Computed values

## tetragonal InAgS2
r²SCAN results
mean onsite force constant of the silver atoms: 42 N/m
mean onsite force constant of the indium atoms: 155 N/m
mean onsite force constant of the sulfur atoms: 128 N/m

## orthorhombic CuLaBaTe3 (Pnma, orthorhombic)
r²SCAN+rVV10 results
mean onsite force constant of the barium atoms: 55 N/m
mean onsite force constant of the lanthanum atoms: 104 N/m
mean onsite force constant of the copper atoms: 39 N/m
mean onsite force constant of the tellurium atoms: 83 N/m

## K3Y(BO3)2 (Pnnm)
r²SCAN results
mean onsite force constant of the potassium atoms: 52 N/m
mean onsite force constant of the yttrium atoms: 249 N/m
mean onsite force constant of the boron atoms: 595 N/m
mean onsite force constant of the oxygen atoms: 288 N/m

## type-I clathrate Si (Pm-3n, cubic)
r²SCAN results
mean onsite force constant of the silicon atoms: 207 N/m

## MgHg2 (I4/mmm)
r²SCAN results
mean onsite force constant of the magnesium atoms: 36 N/m
mean onsite force constant of the mercury atoms: 53 N/m

## orthorhombic PtZrSi (Pnma, orthorhombic)
r²SCAN results
mean onsite force constant of the zirconium atoms: 191 N/m
mean onsite force constant of the platinum atoms: 164 N/m
mean onsite force constant of the silicon atoms: 190 N/m

## tetragonal ordered Hg0.5Zn0.5S (P-4m2, tetragonal)
r²SCAN results
mean onsite force constant of the mercury atoms: 73 N/m
mean onsite force constant of the zinc atoms: 98 N/m
mean onsite force constant of the sulfur atoms: 132 N/m

## Ca2SeS (R-3m)
r²SCAN results
mean onsite force constant of the calcium atoms: 83 N/m
mean onsite force constant of the selenium atoms: 91 N/m
mean onsite force constant of the sulfur atoms: 85 N/m

## orthorhombic ZnCaGeO4 (Cmcm, orthorhombic)
r²SCAN results
mean onsite force constant of the calcium atoms: 154 N/m
mean onsite force constant of the zinc atoms: 164 N/m
mean onsite force constant of the germanium atoms: 568 N/m
mean onsite force constant of the oxygen atoms: 232 N/m

## cubic ZnNi2Ge (Fm-3m, cubic)
r²SCAN results
mean onsite force constant of the nickel atoms: 78 N/m
mean onsite force constant of the zinc atoms: 130 N/m
mean onsite force constant of the germanium atoms: 131 N/m

## goethite (FeO2H) (Pnma, orthorhombic)
r²SCAN+U results
mean onsite force constant of the iron atoms: 258 N/m
mean onsite force constant of the oxygen atoms: 289 N/m
mean onsite force constant of the hydrogen atoms: 241 N/m

## monoclinic CaB2N2H10 (C2, monoclinic)
r²SCAN+rVV10 results
mean onsite force constant of the calcium atoms: 104 N/m
mean onsite force constant of the boron atoms: 495 N/m
mean onsite force constant of the nitrogen atoms: 684 N/m
mean onsite force constant of the hydrogen atoms: 191 N/m

## PdCuAsO (P4/nmm)
r²SCAN results
mean onsite force constant of the palladium atoms: 162 N/m
mean onsite force constant of the copper atoms: 166 N/m
mean onsite force constant of the arsenic atoms: 125 N/m
mean onsite force constant of the oxygen atoms: 127 N/m

## orthorhombic GaLaBaO4 (P212121, orthorhombic)
r²SCAN results
mean onsite force constant of the barium atoms: 99 N/m
mean onsite force constant of the lanthanum atoms: 186 N/m
mean onsite force constant of the gallium atoms: 374 N/m
mean onsite force constant of the oxygen atoms: 159 N/m

## rhombohedral MnNiF6 (R-3, rhombohedral)
r²SCAN+U results
mean onsite force constant of the nickel atoms: 220 N/m
mean onsite force constant of the manganese atoms: 632 N/m
mean onsite force constant of the fluorine atoms: 157 N/m

## hexagonal AuYbSb (P63mc, hexagonal)
r²SCAN results
mean onsite force constant of the ytterbium atoms: 67 N/m
mean onsite force constant of the gold atoms: 63 N/m
mean onsite force constant of the antimony atoms: 108 N/m

## cubic SnCr4Se8 (F-43m, cubic)
r²SCAN results
mean onsite force constant of the chromium atoms: 158 N/m
mean onsite force constant of the tin atoms: 165 N/m
mean onsite force constant of the selenium atoms: 119 N/m

## Y6PtO12 (R-3)
r²SCAN results
mean onsite force constant of the yttrium atoms: 213 N/m
mean onsite force constant of the platinum atoms: 685 N/m
mean onsite force constant of the oxygen atoms: 171 N/m

## V3Te2 (I4/mmm)
r²SCAN+rVV10 results
mean onsite force constant of the vanadium atoms: 120 N/m
mean onsite force constant of the tellurium atoms: 110 N/m

## trigonal MnZnF6 (P-31c, trigonal)
r²SCAN+U results
mean onsite force constant of the zinc atoms: 159 N/m
mean onsite force constant of the manganese atoms: 630 N/m
mean onsite force constant of the fluorine atoms: 152 N/m

## tetragonal Au2Sr4BaO8 (I4/mmm, tetragonal)
r²SCAN results
mean onsite force constant of the barium atoms: 112 N/m
mean onsite force constant of the strontium atoms: 110 N/m
mean onsite force constant of the gold atoms: 445 N/m
mean onsite force constant of the oxygen atoms: 151 N/m

## orthorhombic Be2CdSe3 (Fdd2, orthorhombic)
r²SCAN results
mean onsite force constant of the cadmium atoms: 106 N/m
mean onsite force constant of the beryllium atoms: 104 N/m
mean onsite force constant of the selenium atoms: 147 N/m

## monoclinic K6IBr5 (C2/m, monoclinic)
r²SCAN+rVV10 results
mean onsite force constant of the potassium atoms: 31 N/m
mean onsite force constant of the iodine atoms: 37 N/m
mean onsite force constant of the bromine atoms: 30 N/m

## kesterite-type SnMgCu2Se4
r²SCAN results
mean onsite force constant of the copper atoms: 58 N/m
mean onsite force constant of the magnesium atoms: 96 N/m
mean onsite force constant of the tin atoms: 171 N/m
mean onsite force constant of the selenium atoms: 123 N/m

## rhombohedral Mn3NdBa4O12 (R-3m, rhombohedral)
r²SCAN+U results
mean onsite force constant of the barium atoms: 69 N/m
mean onsite force constant of the neodymium atoms: 208 N/m
mean onsite force constant of the manganese atoms: 398 N/m
mean onsite force constant of the oxygen atoms: 157 N/m

## orthorhombic TaO2I (Cmcm, orthorhombic)
r²SCAN+rVV10 results
mean onsite force constant of the tantalum atoms: 422 N/m
mean onsite force constant of the oxygen atoms: 245 N/m
mean onsite force constant of the iodine atoms: 80 N/m

## rhombohedral SnCaN2 (R-3m, rhombohedral)
r²SCAN results
mean onsite force constant of the calcium atoms: 142 N/m
mean onsite force constant of the tin atoms: 260 N/m
mean onsite force constant of the nitrogen atoms: 179 N/m

## GaCrCo2 Heusler alloy
r²SCAN results
mean onsite force constant of the cobalt atoms: 162 N/m
mean onsite force constant of the chromium atoms: 174 N/m
mean onsite force constant of the gallium atoms: 180 N/m

## monoclinic Mg(ClO3)2·2H2O (P21/c, monoclinic)
r²SCAN+rVV10 results
mean onsite force constant of the magnesium atoms: 172 N/m
mean onsite force constant of the hydrogen atoms: 274 N/m
mean onsite force constant of the chlorine atoms: 811 N/m
mean onsite force constant of the oxygen atoms: 360 N/m

## rhombohedral ScLiCs2Cl6 (R-3m, rhombohedral)
r²SCAN+rVV10 results
mean onsite force constant of the cesium atoms: 28 N/m
mean onsite force constant of the lithium atoms: 24 N/m
mean onsite force constant of the scandium atoms: 172 N/m
mean onsite force constant of the chlorine atoms: 60 N/m

## orthorhombic Ag3Sb (Pmmn, orthorhombic)
r²SCAN results
mean onsite force constant of the silver atoms: 45 N/m
mean onsite force constant of the antimony atoms: 68 N/m

## Gd2Pd2O5 (P42/m)
r²SCAN results
mean onsite force constant of the gadolinium atoms: 180 N/m
mean onsite force constant of the palladium atoms: 357 N/m
mean onsite force constant of the oxygen atoms: 193 N/m